First-principles data

molybdenum occupying one tungsten site in a single layer of 2H-WSe2 in vacuum with both in-plane lattice constants expanded by 4% by HSE06 (remark: not checked against measurements) => formation energy of the neutral defect, referenced to bcc Mo and bcc W -0.39 eV
a vacancy of B beside O on N's site in free-standing monolayer h-BN by r2SCAN+rVV10 (remark: a lower bound, as the guest's own compounds aren't counted; not checked against measurements) => formation energy of the neutral defect under B-rich conditions, with μ_O referenced to O2 gas 2.62 eV, formation energy of the neutral defect under N-rich conditions, with μ_O referenced to O2 gas 2.62 eV